{"formula": "InB", "sg": "P-3m1", "xc": "r²SCAN", "enthalpy of formation [eV/atom]": 0.1}